Simulation summary

R3m InGaZnO4 with Ge substituted for 4% of the In atoms (4.9×10²⁰ cm⁻³), Ga and Zn ordered into separate layers, periodic impurities in the neutral charge state, lattice vectors from r2SCAN before doping, SOC off
functional: LAK on r2SCAN geometries
remark: the same calculation in HSE06 missed its lab check
computed change in the gap between the host-like VBM and CBM on doping: -0.065 eV

amorphous oxide with a metal composition of In:Ga:Zn = 1:3:6, Ga atom (with a share of the trapped electrons; neighbours O at 1.85, 1.86 and 1.93 Å; nearest metal Ga at 2.37 Å; 2.02 Å from the defect) at an O vacancy (charge 0; the missing O was bonded to 2 Ga and 1 Zn; nearest metals Ga at 1.0 Å, Ga at 2.0 Å, Zn at 2.4 Å, Zn at 3.1 Å and Zn at 3.6 Å)
functional: LAK on r2SCAN geometries
remark: such values missed their lab check; a learned potential made the glass
NQCC C_Q for Ga-71: -22.7 MHz
asymmetry η_Q of the quadrupole coupling tensor: 0.81

ScAl (Pm-3m), free-standing [110] nanowire (d = 0.64 nm), wire stoichiometry Al4Sc4, 8 atoms in the 1D unit cell
functional: DFT (r2SCAN)
remark: magnetic here, unlike the bulk, perhaps spuriously; another spin state competes
maximum atomic magnetic moment: 0.28 μ_B
minimum atomic magnetic moment m_min (negative when opposite to the largest moment): -0.01 μ_B
net magnetic moment per 8-atom cell (sum of atomic moments): 0.92 μ_B

reaction Al(acac)Cl* → Al(acac)* + Cl* on Al-terminated Ni2Al3(10-11), acac: acetylacetonate
functional: rev-vdW-DF2
remark: this method missed its lab check; the saddle has no imaginary mode on a rigid slab
E_a from the adsorbed reactant: 0.61 eV

Nb in place of one Si atom in the top plane of the Si-terminated ZrSi2(021) surface, axes c < a < b
functional: rev-vdW-DF2
remark: this method missed its lab check on pure metals
formation energy of substitutional Nb on the Si site (referenced to the elemental solids): 2.39 eV
energy of segregation from the corresponding site 5.6 Å deep to this site (negative if favorable): 0.66 eV

α-cristobalite SiO2(101) with a single-silanol surface concentration of 4.9 × 10¹⁴ cm⁻², reaction O-H* + ZrBr4 → O-ZrBr3* + HBr (first ligand exchange), simulation box cross-sectional area: 1.63 nm2
functional: r2SCAN+rVV10
remark: this method missed its lab check on barriers
activation energy from the adsorbed state: 0.75 eV
energy of the transition state with respect to the infinitely separated reactants: -0.36 eV
ΔE‡_rev (from an intermediate): 0.62 eV
overall activation energy (maximum energy increase from any state to any later state, including desorption): 0.75 eV

amorphous oxide with a metal composition of In:Ga:Zn = 1:3:2, O atom (bonded to 2 Ga and 1 Zn at 1.84 to 1.99 Å), no defects, quench #8
functional: DFT (r2SCAN)
remark: such values missed their lab check; a learned potential made the glass
¹⁷O quadrupole coupling constant (C_Q): 4.06 MHz
asymmetry η_Q of the quadrupole coupling tensor: 0.73

near-interfacial As-centered dangling bond (back-bond atoms: 2 Ga) in Al2O3-covered, As-terminated GaAs(001), 0.7 Å into the GaAs from interface 1, the upper As-terminated (001) face of GaAs against Al2O3, total charge -1, reaction: As-H + H in a bond of the channel → bare As + H2
functional: hybrid DFT (HSE06)
remark: one path at one site in one model; the bonds that change differ from those named; the H2 is bound to the site; an end point may not be fully relaxed; the path dips below its end; not checked against measurements
energy of the final state relative to the neutral dangling bond alone, H2 in the gas and an electron at the conduction edge of GaAs: -0.47 eV

amorphous Ga-Zn oxide (Ga:Zn = 1:5), O atom (of a hydroxyl; neighbours Zn at 2.01 Å (which has 4 O), Zn at 2.09 Å (4 O), Zn at 2.18 Å (4 O); H at 0.969 Å; 0.97 Å from the defect) at interstitial H (charge +1; as a hydroxyl; nearest metals Zn at 2.6 Å, Zn at 2.7 Å, Zn at 2.8 Å, Zn at 3.0 Å and Zn at 3.0 Å), 1 eV broadening, energy scale calibrated to ZnO's measured peak
functional: r2SCAN with half a core hole
remark: such values missed their lab check; a learned potential made the glass; includes a lasting rearrangement of the glass
photon energy at which the O K-edge absorption cross section first reaches 0.25 Mb: 533.92 eV
O K-edge XAS centroid (528–548 eV): 539.85 eV
O K-edge NEXAFS peak position (1st of 2): 538.4 eV
hν at the 2nd of 2 O K-edge absorption maxima: 544.5 eV

gas-phase silylation Ni(tmeda)Cl2 + SiHCl3 → Ni(SiCl3)(tmeda)Cl + HCl, tmeda: tetramethylethylenediamine
functional: PBE0-D3(BJ)//ωB97X-D3(BJ)
remark: not checked against measurements; a ground state's spin is unsure
enthalpy of reaction at 298 K: 81.8 kJ/mol

MeCp adsorbed on Hf/N-terminated HfN(100)
functional: optB88-vdW//rev-vdW-DF2
remark: the same calculation in rev-vdW-DF2 missed its lab check
formation energy referenced to gas-phase CH4 and H2: 4.37 eV

Si3N4 (P31c), α-Si3N4-type structure, pulled along [0001], all other stress components zero
functional: DFT (r2SCAN)
E_strain at tensile strain ε = 1%: 1.4 meV atom⁻¹
E_strain at tensile strain ε = 2.5%: 8.3 meV atom⁻¹
E_strain at tensile strain ε = 5%: 32.2 meV atom⁻¹
E_strain at tensile strain ε = 7.5%: 70.1 meV atom⁻¹
E_strain at tensile strain ε = 10%: 120.4 meV atom⁻¹
E_strain at tensile strain ε = 12.5%: 181.3 meV atom⁻¹